compound  space group  method  remark  net moment [μB per atom]
ordered Ga0.5Al1.5O3  Ia-3, #206  r2SCANh  -  0.00
Ni11Ge3Se2  I4/mmm, #139  r2SCAN+rVV10  the magnetic order is undecided  0.00
KLiSbH  P4/nmm, #129  r2SCAN+rVV10  -  0.00
CsSi3BP4  C2/m, #12  vdW-DF-cx  -  0.00
LaPd3S4  Pm-3n, #223  DFT-r2SCAN  -  0.00
CaTaN2  R-3m, #166  r2SCAN+rVV10  -  0.00
NaCdZn2GaSe4S  P212121, #19  DFT-r2SCAN  -  0.00
Ba5In2NbO10  P4/mmm, #123  DFT-r2SCAN  -  0.00
Co2ZnGa4Ge  P2, #3  r2SCAN+rVV10  -  0.00
Ta6PdTe  Cmcm, #63  DFT-r2SCAN  -  0.00
Mg24CrV5O30  P1, #1  r2SCAN+U  -  0.00
Cd4Ti8N7  P4mm, #99  DFT-r2SCAN  the magnetic order is undecided  0.02
Ir2Ga2Sn  Pcca  DFT-r2SCAN  -  0.00
VOF3 (vanadium oxytrifluoride)  Cmc21, #36  r2SCAN+rVV10  -  0.00
Tm2O3  Ia-3  DFT-r2SCAN  4f moments left out  0.00
Ti7Al13  P4/mmm, #123  DFT-r2SCAN  -  0.00
RbY5Te14  P21/m, #11  r2SCAN+rVV10  -  0.00
Ni5Sn12  P4/mmm  DFT-r2SCAN  -  0.00
Cs2KSc9Hf6N18  P-31m, #162  DFT-r2SCAN  -  0.00
CaSiN2 (calcium silicon nitride)  I-42d, #122  r2SCAN+rVV10  -  0.00
Y4Ge3  I-43d, #220  r2SCAN+rVV10  -  0.00
Ho3Cu3AlSi2  Pnma, #62  DFT-r2SCAN  4f moments left out  0.00
ordered IrAs0.5P1.5  P21, #4  r2SCAN+rVV10  -  0.00
Ba2Sc8Mg7Zr16C19  P-3m1, #164  DFT-r2SCAN  -  0.00